LaZrN2 [R-3m], (10-14) surface / RPBE / RPBE dissociative adsorption energy of CH4 (adjacent fragments): 0.43 eV
(100)-oriented AcPd2Al3 surface [#63] / RPBE / RPBE dissociative adsorption energy of CH4 (adjacent fragments): 0.22 eV
(001)-oriented ThZrSb surface [#139] / RPBE / RPBE dissociative adsorption energy of CH4 (adjacent fragments): -0.11 eV
(112)-oriented Pd4PtSnP surface [#123] / RPBE / RPBE dissociative adsorption energy of CH4 (adjacent fragments): 0.73 eV
(100)-oriented LaPd2 surface [#227] / RPBE / RPBE dissociative adsorption energy of CH4 (adjacent fragments): 0.06 eV
ThPtZn [Pnma], (210) surface / RPBE (remark: on (210), nearest to Pt and Th) / RPBE dissociative adsorption energy of CH4 (adjacent fragments): 0.43 eV
(111)-oriented ThIr2B2 surface [#70] / RPBE / RPBE dissociative adsorption energy of CH4 (adjacent fragments): -0.03 eV
(111)-oriented RhAuZn2 surface [#123] / RPBE (remark: on (111), nearest to Rh) / RPBE dissociative adsorption energy of CH4 (adjacent fragments): 0.95 eV
(01-11)-oriented Pd2Ga3 surface [#164] / RPBE / RPBE dissociative adsorption energy of CH4 (adjacent fragments): 1.08 eV
YIr2B2 [Fddd], (111) surface / RPBE / RPBE dissociative adsorption energy of CH4 (adjacent fragments): 0.12 eV
(211)-oriented Pd4P surface [#97] / RPBE / RPBE dissociative adsorption energy of CH4 (adjacent fragments): 0.81 eV
PaZrSb [I4/mmm], (001) surface / RPBE / RPBE dissociative adsorption energy of CH4 (adjacent fragments): 0.05 eV
(112)-oriented ThCu2Sn2 surface [#129] / RPBE / RPBE dissociative adsorption energy of CH4 (adjacent fragments): 0.30 eV
(001)-oriented Zr3Co2RuSb3 surface [#119] / RPBE (remark: on (001), nearest to Ru) / RPBE dissociative adsorption energy of CH4 (adjacent fragments): 0.53 eV
(210)-oriented MgPt2 surface [#62] / RPBE / RPBE dissociative adsorption energy of CH4 (adjacent fragments): 0.55 eV
(10-11)-oriented TbRhP surface [#187] / RPBE / RPBE dissociative adsorption energy of CH4 (adjacent fragments): 0.47 eV